Simulation summary

Formula, System, Theory, Remark, Mean bond distance of the stretching bonds [Å], Cartesian interatomic force constant along the bond [eV/Å²], Portion of the band attributable to the stated motion [%]
a-SiO₂ surface at a coverage of 4.1 OH/nm², "band of the Si-O stretch of O bonded to Hf and Si (mixed with the motion of the slab's own bonds; one mode per cell) at the reacting site before the step O-H* + O-HfCl3* → (O)2HfCl2* + HCl (earlier: HfCl4 binds at O-H and loses Cl as HCl), 1.5 nm² surface cell", r²SCAN+rVV10, "one small patch, and a learned potential made the glass", 1.589, 29.4, 61